bare Mo(110) surface, surface Mo atom (bonded to 10 Mo, and to N of the adsorbate; 0.1 Å above the adsorbate-free surface's top heavy atom) beside intact adsorbed HNEt2, 0.89 nm⁻² coverage
functional: PBEsol ΔSCF on r2SCAN+rVV10 geometries
remark: its lab check passed, but had no case like this
binding energy of the Mo 3d5/2 photoemission line (zero at the Fermi level, calibrated using one measured line): 227.81 eV
Mo 3d5/2 BE shift from the substrate signal: -0.09 eV